First-principles data

PBE predicts that Cd substituting for Al (6-fold site) in Al4GeO8 (C2/m) (1 in 8) (remark: doubtful) has a net μ_spin per cell of 0.499 μ_B and a maximum atom-resolved spin moment of 0.107 μ_B.
PBEsol gives Co substituting for Cr in InCrO3 (R3c) (substituted fraction x = 1/8) a net μ_spin per cell of 21 μ_B and a maximum atom-resolved spin moment of 2.790 μ_B.
HSE06 predicts that O substituting for Cl in Ca3AsCl3 (Pm-3m) (substituted fraction x = 1/12) (remark: doubtful) has a net μ_spin per cell of 0.250 μ_B and a maximum atom-resolved spin moment of 0.024 μ_B.
BLYP gives a neutral O self-interstitial in BaSrHf2O6 (Cmmm) (periodic cell with 30 atoms) a net μ_spin per cell of 2 μ_B and a maximum atom-resolved spin moment of 1.091 μ_B.
PBEsol predicts that Sb substituting for Zr in K2NiF4-type Ba2ZrO4 (substituted fraction x = 1/5) has a net μ_spin per cell of 1 μ_B and a maximum atom-resolved spin moment of 0.254 μ_B.
rSCAN gives C substituting for N (site 2 of 2) in ScAl5N6 (C2/m) (substituted fraction x = 1/18) (remark: doubtful: the moment doesn't fit the electron count, so bands are partly filled on this k-mesh) a net μ_spin per cell of 0.870 μ_B and a maximum atom-resolved spin moment of 0.231 μ_B.
PBEsol gives a neutral Hg vacancy (site 1 of 2) in MgCd2Hg3S6 (Cm) (36-atom cell) (remark: doubtful) a net μ_spin per cell of 0.213 μ_B and a maximum atom-resolved spin moment of 0.035 μ_B.
BLYP+D3 gives In substituting for Ge (site 3 of 5) in ordered Ge2.5Si0.5N4 (Pm) (20% In doping) (remark: doubtful: the moment doesn't fit the electron count, so bands are partly filled on this k-mesh) a net μ_spin per cell of 0.852 μ_B and a maximum atom-resolved spin moment of 0.264 μ_B.
HSE06 predicts that a neutral missing As atom (next to 1 Al and 3 In) in In2AlPAs2 (P3m1) (periodic cell with 24 atoms) (remark: doubtful) has a net μ_spin per cell of 0.500 μ_B and a maximum atom-resolved spin moment of 0.058 μ_B.
r²SCAN gives Cr substituting for Ge in ZnGeO3 ilmenite (25% Cr doping) a net μ_spin per cell of 2 μ_B and a maximum atom-resolved spin moment of 2.205 μ_B.
PBEsol predicts that F substituting for O (site 5 of 5) in Al2GeSiO7 (Cm) (3.57% F doping) has a net μ_spin per cell of 1 μ_B.
r²SCAN gives N substituting for O (site 1 of 2) in YScO3 (R32) (1 in 18) a net μ_spin per cell of 1 μ_B and a maximum atom-resolved spin moment of 0.555 μ_B.
PBE gives O substituting for N (next to 3 Ge) in ordered Ge1.5Si1.5N4 (R3) (substituted fraction x = 1/16) (remark: doubtful) a net μ_spin per cell of 0.407 μ_B and a maximum atom-resolved spin moment of 0.026 μ_B.
mBJ predicts that C substituting for N (site 4 of 4) in GaAl5N6 (R3) (16.7% C doping) has a net μ_spin per cell of 1 μ_B and a maximum atom-resolved spin moment of 0.343 μ_B.
RPBE predicts that Sb substituting for Se in Zn3SSeTe (P3m1) (substituted fraction x = 1/4) (remark: doubtful: the moment doesn't fit the electron count, so bands are partly filled on this k-mesh) has a net μ_spin per cell of 0.549 μ_B and a maximum atom-resolved spin moment of 0.094 μ_B.
LDA predicts that a neutral missing F atom in cubic CaF2 (periodic cell with 48 atoms) (remark: doubtful) has a net μ_spin per cell of 0.000 μ_B and a maximum atom-resolved spin moment of 0.000 μ_B.
rSCAN predicts that As substituting for O (site 2 of 3) in orthorhombic tridymite (SiO2) (C2221) (12.5% As doping) has a net μ_spin per cell of 1 μ_B and a maximum atom-resolved spin moment of 0.413 μ_B.
LDA gives a neutral Al vacancy in Mg3Al2N4 (C2/c) (36-atom cell) a net μ_spin per cell of 2.986 μ_B and a maximum atom-resolved spin moment of 0.454 μ_B.
PBE gives a neutral missing Sb atom (next to 3 Al and 1 In) in ordered In0.5Al0.5Sb (R3m) (periodic cell with 28 atoms) (remark: doubtful: the moment doesn't fit the electron count, so bands are partly filled on this k-mesh) a net μ_spin per cell of 0.751 μ_B and a maximum atom-resolved spin moment of 0.290 μ_B.
PBEsol predicts that Ag substituting for Ca (site 1 of 3) in CaZnO2 (P3m1) (substituted fraction x = 1/12) has a net μ_spin per cell of 1 μ_B and a maximum atom-resolved spin moment of 0.297 μ_B.
PBE+D3 predicts that Bi substituting for Cd in ordered Cd0.5Zn0.5S (P-4m2) (-1.5% biaxial strain in the (001) plane, 1/8 doping) (remark: doubtful) has a net μ_spin per cell of 0.926 μ_B.
optB86b-vdW gives a neutral missing Al atom (site 2 of 3) in YAl3O6 (R3) (periodic cell with 40 atoms) a net μ_spin per cell of 3 μ_B and a maximum atom-resolved spin moment of 0.317 μ_B.
PBEsol predicts that a neutral missing Ti atom in Mg2TiSiO6 (R3) (periodic cell with 40 atoms) has a net μ_spin per cell of 4.001 μ_B and a maximum atom-resolved spin moment of 0.489 μ_B.
mBJ gives Nb substituting for Te in Li2ZrTeO6 (R3) (substituted fraction x = 1/4) a net μ_spin per cell of 1 μ_B and a maximum atom-resolved spin moment of 0.305 μ_B.
r2SCAN+D3(BJ) gives vanadium substituting for Si (site 2 of 2) in HfZrSi2O8 (Cm) (12.5% V doping) a net μ_spin per cell of 1 μ_B and a maximum atom-resolved spin moment of 0.706 μ_B.
PBEsol predicts that Zr substituting for Nb in TiNbCo4 (F-43m) (substituted fraction x = 1/4) (remark: doubtful) has a net μ_spin per cell of 3.79 μ_B and a maximum atom-resolved spin moment of 0.266 μ_B.
PBEsol gives a neutral missing F atom in cubic BaF2 (Fm-3m) (periodic cell with 24 atoms) (remark: doubtful) a net μ_spin per cell of 1 μ_B.
HSE06 predicts that a neutral Ge self-interstitial in ordered Si0.5Ge0.5 (P3m1) (periodic cell with 32 atoms) (remark: doubtful) has a net μ_spin per cell of 0.500 μ_B and a maximum atom-resolved spin moment of 0.094 μ_B.
PBEsol predicts that Pb substituting for In in Cu2InGaO4 (P-3m1) (substituted fraction x = 1/4) (remark: doubtful) has a net μ_spin per cell of 0.110 μ_B and a maximum atom-resolved spin moment of 0.020 μ_B.
AM05 gives a neutral Zr vacancy (4-fold site) in Zr3GeO8 (I-42m) (24-atom cell) a net μ_spin per cell of 4 μ_B and a maximum atom-resolved spin moment of 0.549 μ_B.
LDA predicts that Bi substituting for Mo (site 1 of 4) in ordered MoS1.25Se0.75 (P3m1) (substituted fraction x = 1/12) (remark: doubtful) has a net μ_spin per cell of 0.468 μ_B and a maximum atom-resolved spin moment of 0.148 μ_B.
PBE predicts that Mg substituting for Sb in a sheet of GeBiSbSe4 (substituted fraction x = 1/4) (remark: doubtful) has a net μ_spin per cell of 0.333 μ_B and a maximum atom-resolved spin moment of 0.034 μ_B.